gas-phase ligand exchange Rh(hfac)(CO)2 + BH3 → RhH(CO)2 + BH2OC(CF3)(CHC(CF3)(O)), hfac: hexafluoroacetylacetonate | ωB97X-D3(BJ) | entropy of reaction at 298 K and 1 bar 49.8 J/(mol K) | reaction zero-point energy change ΔE_ZPE 7.6 kJ/mol